Simulation summary

When the Σ57 (445)[1-10] symmetric tilt grain boundary in fcc Cu is calculated with LAK + Landauer transport (remark: the same calculation in r2SCAN missed its lab check; a lower structure may exist), the specific resistance (resistance × area) is 0.106 fΩ m², the electron reflection coefficient R (mean) is 10.6 % and the ballistic Landauer conductance per unit area is 0.9968 ×10¹⁵ S/m².
We ran B2GP-PLYP-D3(BJ)//ωB97X-D3(BJ) on the gas-phase ion-pair formation e⁻ + InMe2(hfac) → InMe(hfac)⁺ + CH3⁻ + e⁻ (hfac: hexafluoroacetylacetonato) (remark: not checked against measurements) and found that its 0 K thermochemical limit for the reaction is 9.48 eV.
We ran r²SCAN on Lu/Nb co-doped tetragonal HfO$_{2}$ (P42/nmc) with 12.5% Lu and 12.5% Nb on the cation sites (cell and ions relaxed to zero stress, single Hf$_{24}$Lu$_{4}$Nb$_{4}$O$_{64}$ SQS cell) (remark: not checked against measurements) and found that its smallest pseudocubic lattice constant is 5.079 Å, its length of the middle pseudocubic axis is 5.094 Å and its maximum pseudocubic lattice parameter is 5.194 Å.
We ran PBEsol + Landauer transport on Ti at the Σ9 symmetric tilt GB in bcc Mo with boundary plane (114) and tilt axis [1$\bar{1}$0] (occupying Mo lattice sites, 4.75 solutes per nm²) (remark: the same calculation in r2SCAN missed its lab check on pure metals' clean boundaries; may not be converged) and found that its RA_doped − RA_clean is 0.041 fΩ m², its specific resistance (resistance × area) is 0.880 fΩ m², its electron reflection coefficient R (mean) is 52.7 % and its ballistic Landauer conductance per unit area is 0.5993 ×10¹⁵ S/m².
We ran r2SCAN with HSE06 band edges on Pd$_{i}$ in bixbyite In$_{2}$O$_{3}$ (remark: a lower state may be missing; an unsure finite-size correction) and found that its zero-phonon energy for electron capture at a centre of charge +3 is 1.61 eV, its relaxation energy for electron capture in charge state +3 is 1.08 eV, its average phonon energy ⟨ħω⟩ for electron trapping at a defect of charge +3 is 56 meV, its lower limit of the Huang-Rhys parameter for electron capture at q = +3 is 19.2 and its classical barrier for nonradiative electron capture in the +3 charge state is 0.06 eV.
We ran transition-state theory on ωB97M-V//r2SCAN+rVV10 on AsH3 adsorbed on amorphous Si$_{2}$N$_{2}$O with surface coverages of 1.7 nm⁻² for NH$_{2}$, 3.4 nm⁻² for OH and 3.4 nm⁻² for NH (1.18 nm² supercell) (remark: not checked against measurements; one patch of a glass that a learned potential made; the slab has a lower form) and found that its activation energy of non-dissociative desorption at 250 °C (Arrhenius) is 0.23 eV, its decadic logarithm of the molecular desorption rate constant in s⁻¹ at 150 °C is 11.8, its decadic logarithm of the molecular desorption rate constant in s⁻¹ at 250 °C is 12.4, its decadic logarithm of the molecular desorption rate constant in s⁻¹ at 350 °C is 12.7 and its decadic logarithm of the molecular desorption rate constant in s⁻¹ at 450 °C is 13.0.
We ran r2SCAN+rVV10 on the reaction O-SiH3* + H → O-SiH2* + H2 (hydrogen abstraction by a radical; following O-H* + SiH3(NiPr2) → O-SiH3* + HNiPr2; the grafted Si is bonded to one O of the surface) on hydroxylated α-cristobalite SiO$_{2}$(101) (single silanols, 4.9 OH/nm²) (1.63 nm² supercell) (remark: no other adsorption site was searched) and found that its zero-point vibrational energy (ZPVE) correction to the adsorption energy prior to reaction is 0.03 eV.
We ran rev-vdW-DF2 on solid Ga(py)I3 (molecular crystal, space group P$\bar{1}$, Z = 2 in the primitive cell) and found that its average Ga–I bond length is 2.553 Å, its average Ga–N bond length is 2.030 Å, its min. intermol. I-C dist. is 3.58 Å, its min. intermol. I-H dist. is 3.05 Å and its shortest I···I contact between neighboring molecules is 4.01 Å.
We ran r²SCAN on Mn$_{i}$ in 4H-CSi (ground-state configuration along the migration path) (remark: not checked against measurements) and found that its trace of the relaxation volume tensor for q = +2, E$_{F}$ at the VBM is 12.5 Å³ and its relaxation volume of the defect with charge +2, electron chemical potential at the CBM is 13.3 Å³.
We ran r2SCAN-D4//ωB97X-D3(BJ) on the gas-phase dissociative ionization e⁻ + Si(iPr)Cl3 → SiCl3 + iPr⁺ + 2 e⁻ (remark: not checked against measurements) and found that its 0 K thermochemical limit for the reaction is 10.76 eV.
We ran r2SCAN+rVV10 on AlN(0001), with NH2 on three in four of the top Al atoms and NH3 on the rest, after replacing 6.0 NH2 per nm² by F (1.00 nm² cell) (remark: the polar slab has an unscreened field) and found that its broken backbonds per supercell is 0.0.
When the aqueous-phase F⁻ attack that cleaves the Si–N bond of the SiN_x model cluster Si(NH$_{2}$)$_{2}$F-NHSiH$_{3}$ (1 M etchant, 3 more waters treated explicitly, associative channel) is calculated with PBE0-D3(BJ)/SMD//B3LYP-D4 (remark: this method missed its lab check), the relative Gibbs energy of intermediate 3 (adduct, 25 °C, separated reactants = 0) is 36.0 kJ mol⁻¹, the ΔG(TS4) vs. separated reactants (H transfer, 25 °C) is 50.2 kJ mol⁻¹, the ΔG for forming the fourth intermediate, an adduct, from the isolated reactants at 25 °C is 52.9 kJ mol⁻¹, the G(TS5, Si–N cleavage) − G(separated reactants) at 25 °C is 69.6 kJ mol⁻¹ and the free energy of the product complex with respect to the isolated reactants at 25 °C is -6.6 kJ mol⁻¹.
When the aqueous equilibrium [NbO(O2)(OH)2(H2O)2]⁻ + H2O2 ⇌ [NbO(O2)2(H2O)2]⁻ + 2 H2O (ligand, in any protonation state: peroxide) is calculated with r2SCAN-D4/SMD//B3LYP-D4 with 12 explicit outer waters (remark: not checked against measurements, and ωB97M-V/SMD's mean absolute error on binding constants is 1.8 log units), the log K at 25 °C is 6.3.
When N-doped amorphous In-Ga-O (one N_O, In:Ga = 3:1) (O site with d(O–Ga) = 1.97 Å and d(O–In) = 2.12, 2.19, 2.32 Å in the defect-free cell) is calculated with DD-PBE0 (remark: a learned potential made the glass; not checked against measurements, and a related check on crystals missed; a single hole may be bound too weakly; one site in one model), the effective electron–electron correlation energy U is 0.08 eV.
When single Cs atom on freestanding 1H-NbS$_{2}$ monolayer with one S vacancy in the top S layer (where the adatom comes to rest from above, 2D periodic sheet model with 47 atoms) is calculated with rev-vdW-DF2, the work function Φ from the vacuum level on the atom's side is 4.75 eV.
When Al$_{0.67}$Sc$_{0.33}$N in the zinc blende structure with zinc occupying 12.5% of the cation sites and compensating vacancies at 4.17% of the nitrogen sites (cell and ions relaxed to zero stress, single Al$_{26}$Sc$_{16}$Zn$_{6}$N$_{46}$ SQS cell) is calculated with r2SCAN+rVV10 (remark: not checked against measurements), the energy relative to the wurtzite-type (B4) structure is 106.9 meV per formula unit.
We ran HSE06 on r2SCAN+rVV10 geometries on Si substituting for Al at the 180° domain wall on (10$\bar{1}$0) in wurtzite AlN (zigzag IDB*, +4% biaxial strain perpendicular to c, q = +1, 94 Å² of wall per defect, moving wall constrained to stay flat) (remark: not checked against measurements) and found that its activation energy for motion of an equal area of pristine domain wall is 1.975 eV.
We ran HSE on the Al$_{Si}$–Co$_{i}$ pair in Si (charge 0, spin 1, about C3v symmetry, nucleus: Si with 4 Si at 2.35 to 2.36 Å, 4.53 Å from the atom with the most spin, mean of 3 alike) and found that its net unpaired spin inside the atomic Voronoi polyhedron is 0.005 electrons, its atomic s spin population ρ$_{s}$ (PAW sphere) is 0.001 electrons and its l = 1 component of the spin population in the atom's PAW sphere is 0.002 electrons.
We ran RPBE//r2SCAN+rVV10 on the reaction O-H* + WF6 → O-WF5* + HF (first ligand exchange) on hydroxylated monoclinic-phase HfO$_{2}$ ($\bar{1}$11), OH site density 2.3 per nm² terminal plus 2.3 per nm² bridging (1.31 nm² surface cell) (remark: not checked against measurements) and found that its reaction energy from separated reactants to separated products, best site found is -0.74 eV.
When vacancy-compensated Cr-doped HfO$_{2}$ (monoclinic, P21/c) with 18.8% Cr on cation sites and 4.69% vacancies on O sites (cell and ions relaxed to zero stress, single Hf$_{26}$Cr$_{6}$O$_{61}$ SQS cell) is calculated with HSE, the mean static dielectric constant at fixed strain is 16.4, the smallest eigenvalue of the static ε$_{r}$ tensor at zero strain change is 14.5, the intermediate principal low-frequency dielectric constant at constant strain, ionic plus electronic is 17.0 and the largest principal low-frequency dielectric constant, clamped (fixed strain) is 17.9.
When a C atom (in C2H6N; bonded to 3 H and N; 1.5 Å above the adsorbate-free surface's top heavy atom) of the adsorbed product of the step SiMe3(NMe2) → SiMe3* + NMe2* on clean ($\bar{1}$11)-oriented monoclinic ZrO$_{2}$ surface (coverage = 0.75/nm2) is calculated with r2SCAN ΔSCF on r2SCAN+rVV10 geometries (remark: not checked against measurements; the product may have lower forms), the C 1s CLS (reference: C bonded to 3 H and 1 N in gaseous TMSDMA) is -1.21 eV, the initial-state contribution to ΔE$_{B}$(C 1s), referenced to the C site with one N and 3 H neighbors in (CH3)3SiN(CH3)2(g) is 0.22 eV and the final-state contribution to the C 1s core-level shift relative to C bonded to 3 H and N in gas-phase SiMe3(NMe2) is -1.43 eV.
We ran r2SCAN+rVV10 on the reaction O-H* + HfCl4 → O-HfCl3* + HCl at a full inhibitor layer of (dimethylamino)trimethylsilane (bound by SiMe3(NMe2) + H* → SiC3H9* + C2H7N; 2.8 per nm²) on OH-covered Cu$_{2}$O(100) (5.6 bridging OH per nm²), a model for native Cu oxide (1.43 nm² supercell) (remark: not checked against measurements; from a constrained structure, not a true saddle; the products lie above the transition state) and found that its saddle-point energy relative to the isolated reactants is 0.78 eV and its inhibitor-induced shift in transition-state energy (inhibited minus uninhibited surface, each at its best site) is 1.70 eV.
We ran PBE0-D3(BJ)//ωB97X-D3(BJ) on the reactant complex of the gas-phase reaction Hf(N(CH3)2)4 + SiH3NHSiH3 → Hf(N(SiH3)2)(N(CH3)2)3 + HN(CH3)2 (singlet; second reactant: a molecular model of an imide bridge; surface modeled: silicon nitride) (remark: not checked against measurements) and found that its ΔH_298 with respect to the isolated reactants is -40.9 kJ mol⁻¹.
We ran rev-vdW-DF2 on the band of the O-H stretch of OH bonded to two Al (the lower in wavenumber of 2 such; 4 modes per cell) at the reacting site before the step O-H* + HfI4 → O-HfI3* + HI on hydroxylated α-Al$_{2}$O$_{3}$(0001) surface with 15.3 bridging OH groups per nm² (cell area 1.4 nm²) (remark: not checked against measurements) and found that its out-of-plane IR intensity per cell is 27 km/mol.